Computed values

When a complex of a S substitutional on N and a Ga substitutional on Al (S_N–Ga_Al) in wurtzite AlN (#186) (lowest-energy configuration for each charge state) is calculated with DD-r²SCAN (remark: not checked against measurements), the Ω_rel at q = 0 is 16.2 Å^3, the slope of the defect formation energy versus biaxial strain in the (001) plane (tensile positive) for charge state 0 is -280 meV/%, the lowest slope of formation energy vs. tensile strain among defect orientations, uniaxial stress along [100], charge 0 is -104 meV/% and the strain sensitivity of the defect formation energy under [100] uniaxial tensile stress, signed maximum over orientations (q = 0) is -98 meV/%.
When a complex of a substitutional Pt impurity and a substitutional B impurity (Pt_Si–B_Si) in diamond cubic Si (#227) (lowest-energy configuration for each charge state) is calculated with HSE06, the defect relaxation volume in charge state +1 at EF = E_VBM is -19.2 Å^3, the trace of the relaxation volume tensor for q = +1, EF at the CBM is -22.1 Å^3, the ∂E^f/∂ε_biax, (001) plane, tensile ε > 0, q = +1, EF = VBM is 148 meV/%, the minimum ∂E_form/∂ε over orientations, uniaxial tension along [110] with lateral relaxation, charge state +1, Fermi level at Ev is 67 meV/% and the max ∂E_form/∂ε for [110] uniaxial stress, tension positive, maximum taken over orientations, charge state q = +1, εF = VBM is 71 meV/%.
When a K interstitial (K_i) in anatase TiO2 (#141) (in the lowest-energy configuration along its migration path) is calculated with r2SCAN (remark: not checked against measurements), the defect relaxation volume in charge state +1 at EF = E_VBM is 17.4 Å^3 and the trace of the relaxation volume tensor for q = +1, EF at the CBM is 16.9 Å^3.
We ran r2SCAN on a F interstitial (F_i) in hexagonal NbN (#187) (most favorable position, F surrounded by 3 Nb and 6 N atoms) (remark: rough, from a coarse k-mesh) and found that its relaxation volume ΔV_rel is 10.3 Å^3.
We ran HSE06 on a complex of a Si substitutional on As and a Si substitutional on As (Si_As–Si_As) in ZB GaAs (lowest-energy configuration for each charge state) and found that its Ω_rel at q = 0 is -1.5 Å^3, its lower bound over defect orientations of the formation energy change per unit tensile biaxial strain in the (001) plane, defect charge 0 is -27 meV/%, its upper bound over defect orientations of the formation energy change per unit tensile biaxial strain in the (001) plane, defect charge 0 is 78 meV/%, its lowest slope of formation energy vs. tensile strain among defect orientations, uniaxial stress along [110], charge 0 is -33 meV/% and its strain sensitivity of the defect formation energy under [110] uniaxial tensile stress, signed maximum over orientations (q = 0) is 109 meV/%.
We ran DD-r²SCAN on Ga on Al's site next to Si on Al's site in θ-Al2O3 (C2/m) (in its lowest form at each charge) (remark: not checked against measurements) and found that its defect relaxation volume in charge state +1 at EF = E_VBM is 0.5 Å^3, its trace of the relaxation volume tensor for q = +1, EF at the CBM is 7.7 Å^3, its ∂E^f/∂ε_biax, (001) plane, tensile ε > 0, q = +1, EF = VBM is -25 meV/% and its strain coefficient of the formation energy for uniaxial stress along [100], tension positive, charge state q = +1, EF = VBM is -16 meV/%.
When a complex of a substitutional O impurity and a substitutional B impurity (O_C–B_C) in diamond (C) (lowest-energy configuration for each charge state) is calculated with r2SCAN, the defect relaxation volume in charge state +1 at EF = E_VBM is 3.0 Å^3, the trace of the relaxation volume tensor for q = +1, EF at the CBM is 3.8 Å^3, the ∂E^f/∂ε_biax, (001) plane, tensile ε > 0, q = +1, EF = VBM is -151 meV/%, the minimum ∂E_form/∂ε over orientations, uniaxial tension along [110] with lateral relaxation, charge state +1, Fermi level at Ev is -86 meV/% and the max ∂E_form/∂ε for [110] uniaxial stress, tension positive, maximum taken over orientations, charge state q = +1, εF = VBM is -62 meV/%.
When a complex of a N self-interstitial and an Al substitutional on Ga (N_i–Al_Ga) in hexagonal GaN (lowest-energy configuration for each charge state) is calculated with DD-r²SCAN (remark: not checked against measurements), the defect relaxation volume in charge state -1 at EF = E_VBM is 9.2 Å^3, the trace of the relaxation volume tensor for q = -1, EF at the CBM is 3.1 Å^3, the ∂E^f/∂ε_biax, (001) plane, tensile ε > 0, q = -1, EF = VBM is -244 meV/%, the minimum ∂E_form/∂ε over orientations, uniaxial tension along [100] with lateral relaxation, charge state -1, Fermi level at Ev is -122 meV/% and the max ∂E_form/∂ε for [100] uniaxial stress, tension positive, maximum taken over orientations, charge state q = -1, εF = VBM is -24 meV/%.
We ran HSE06 on Al on Si's site next to a vacancy of O in ZrSiO4 (I41/amd) (in its lowest form at each charge) (remark: not checked against measurements) and found that its defect relaxation volume in charge state +1 at EF = E_VBM is 3.4 Å^3, its trace of the relaxation volume tensor for q = +1, EF at the CBM is 7.8 Å^3, its ∂E^f/∂ε_biax, (001) plane, tensile ε > 0, q = +1, EF = VBM is -41 meV/%, its minimum ∂E_form/∂ε over orientations, uniaxial tension along [100] with lateral relaxation, charge state +1, Fermi level at Ev is -91 meV/% and its max ∂E_form/∂ε for [100] uniaxial stress, tension positive, maximum taken over orientations, charge state q = +1, εF = VBM is 52 meV/%.
We ran DD-r²SCAN on a Sn substitutional on In (Sn_In) in zinc blende InP (lowest-energy configuration for each charge state) and found that its defect relaxation volume in charge state +1 at EF = E_VBM is 1.6 Å^3, its trace of the relaxation volume tensor for q = +1, EF at the CBM is 15.6 Å^3, its ∂E^f/∂ε_biax, (001) plane, tensile ε > 0, q = +1, EF = VBM is -6 meV/% and its strain coefficient of the formation energy for uniaxial stress along [110], tension positive, charge state q = +1, EF = VBM is -3 meV/%.
When Sc on Zn's site in wurtzite ZnO (P63mc) (in its lowest form at each charge) is calculated with DD-r²SCAN (remark: not checked against measurements), the defect relaxation volume in charge state +1 at EF = E_VBM is 6.1 Å^3, the trace of the relaxation volume tensor for q = +1, EF at the CBM is 8.5 Å^3, the ∂E^f/∂ε_biax, (001) plane, tensile ε > 0, q = +1, EF = VBM is -97 meV/% and the strain coefficient of the formation energy for uniaxial stress along [100], tension positive, charge state q = +1, EF = VBM is -26 meV/%.
We ran r2SCAN on Ti on Si's site next to interstitial H in 4H-SiC (P63mc) (in its lowest form at each charge) (remark: not checked against measurements) and found that its defect relaxation volume in charge state -1 at EF = E_VBM is 7.9 Å^3, its trace of the relaxation volume tensor for q = -1, EF at the CBM is 7.5 Å^3, its ∂E^f/∂ε_biax, (001) plane, tensile ε > 0, q = -1, EF = VBM is -191 meV/%, its minimum ∂E_form/∂ε over orientations, uniaxial tension along [100] with lateral relaxation, charge state -1, Fermi level at Ev is -78 meV/% and its max ∂E_form/∂ε for [100] uniaxial stress, tension positive, maximum taken over orientations, charge state q = -1, εF = VBM is -75 meV/%.
We ran DD-r²SCAN on antisite Sb on the Ga sublattice (Sb_Ga) in GaSb-I (lowest-energy configuration for each charge state) (remark: not checked against measurements) and found that its defect relaxation volume in charge state +1 at EF = E_VBM is 22.0 Å^3, its trace of the relaxation volume tensor for q = +1, EF at the CBM is 45.2 Å^3, its ∂E^f/∂ε_biax, (001) plane, tensile ε > 0, q = +1, EF = VBM is -87 meV/% and its strain coefficient of the formation energy for uniaxial stress along [110], tension positive, charge state q = +1, EF = VBM is -42 meV/%.
We ran PBEsol on a He interstitial (He_i) in C-type Sc2O3 (in the lowest-energy configuration along its migration path) (remark: not checked against measurements) and found that its Ω_rel at q = 0 is 2.6 Å^3.
When a complex of a Ti substitutional on Si and a B substitutional on Si (Ti_Si–B_Si) in beta-Si3N4 (lowest-energy configuration for each charge state) is calculated with r2SCAN (remark: not checked against measurements), the Ω_rel at q = 0 is -0.2 Å^3.
When P on Pt's site in Pt (Fm-3m) is calculated with PBEsol (remark: this method missed its lab check), the relaxation volume ΔV_rel is 0.2 Å^3, the dE_f/dε for biaxial strain in the (111) plane, tension positive is -2 meV/%, the strain derivative of the defect formation energy for uniaxial stress along [100] (tensile strain positive), minimum over defect orientations is -30 meV/% and the highest slope of formation energy vs. tensile strain among defect orientations, uniaxial stress along [100] is 14 meV/%.
When a Fe interstitial (Fe_i) in cubic BN (#216) (in the lowest-energy configuration along its migration path) is calculated with r2SCAN (remark: a rival form or path lies close; not checked against measurements), the Ω_rel at q = 0 is 16.6 Å^3.
We ran DD-r²SCAN on a complex of a Sn substitutional on Ga and a Mg substitutional on Ga (Sn_Ga–Mg_Ga) in monoclinic Ga2O3 (lowest-energy configuration for each charge state) (remark: not checked against measurements) and found that its defect relaxation volume in charge state +1 at EF = E_VBM is 10.0 Å^3 and its trace of the relaxation volume tensor for q = +1, EF at the CBM is 17.1 Å^3.
We ran DD-r²SCAN on Ge on Y's site next to N on O's site in cubic Y2O3 (Ia-3) (in its lowest form at each charge) (remark: not checked against measurements) and found that its defect relaxation volume in charge state +1 at EF = E_VBM is -8.5 Å^3 and its trace of the relaxation volume tensor for q = +1, EF at the CBM is -3.8 Å^3.
We ran HSEsol on Mg on Si's site next to Mg on Si's site in α-quartz SiO2 (P3221) (in its lowest form at each charge) (remark: depends on the cell's size; not checked against measurements) and found that its defect relaxation volume in charge state -1 at EF = E_VBM is 32.5 Å^3 and its trace of the relaxation volume tensor for q = -1, EF at the CBM is 15.8 Å^3.
When a complex of antisite N on the O sublattice and a B substitutional on Si (N_O–B_Si) in sinoite (Si2N2O) (lowest-energy configuration for each charge state) is calculated with DD-r²SCAN (remark: not checked against measurements), the defect relaxation volume in charge state -1 at EF = E_VBM is -3.5 Å^3 and the trace of the relaxation volume tensor for q = -1, EF at the CBM is -13.7 Å^3.
When Cl on Si's site near Si on Ni's site in NiSi (Pnma) is calculated with r2SCAN (remark: another form has nearly the same energy), the defect relaxation volume (192-site supercell) is 13.9 Å^3, the separation between the defect atom and its nearest Ni neighbour is 2.22 Å and the Q_Bader(Cl), defect atom is -0.59 e.
We ran DD-r²SCAN on Ga on Sn's site next to In on Sn's site in rutile SnO2 (P42/mnm) (in its lowest form at each charge) (remark: the pair may not be bound; not checked against measurements) and found that its defect relaxation volume in charge state -2 at EF = E_VBM is 1.1 Å^3, its trace of the relaxation volume tensor for q = -2, EF at the CBM is -16.1 Å^3, its ∂E^f/∂ε_biax, (001) plane, tensile ε > 0, q = -2, EF = VBM is -39 meV/% and its strain coefficient of the formation energy for uniaxial stress along [100], tension positive, charge state q = -2, EF = VBM is -8 meV/%.
When a complex of a Sc substitutional on Zr and a Sc substitutional on Zr (Sc_Zr–Sc_Zr) in monoclinic ZrO2 (lowest-energy configuration for each charge state) is calculated with HSE06 (remark: the pair may not be bound; not checked against measurements), the defect relaxation volume in charge state -2 at EF = E_VBM is 0.0 Å^3, the trace of the relaxation volume tensor for q = -2, EF at the CBM is 1.1 Å^3, the ∂E^f/∂ε_biax, (001) plane, tensile ε > 0, q = -2, EF = VBM is -82 meV/% and the strain coefficient of the formation energy for uniaxial stress along [100], tension positive, charge state q = -2, EF = VBM is -74 meV/%.